## atom of chlorine replacing aluminum at the coincidence interface joining the (110) face of NiAl to the (0001) face of ruthenium, 1 solute per 0.93 nm², 8:15 surface unit cell match, twist angle 30°, Ru strain -0.2% and -2.2%
r²SCAN results
remark: not checked against measurements; an idealized interface, with no sites tried inside the Ru; the conductor would break within itself first
free-surface segregation energy from a substitutional site in bulk NiAl (negative if bound) (solute on the Ru fracture surface): -4.09 eV

## the reaction Rh(CH2CHCH2)(CO)2* → Rh(CH2CHCH2)(CO)* + CO* on Rh(211)
optB88-vdW//rev-vdW-DF2 results
remark: the same calculation in rev-vdW-DF2 missed its lab check
energy barrier for the surface reaction from the adsorbed initial state: 0.06 eV
E<sub>TS</sub> relative to the gas-phase reactant: -4.11 eV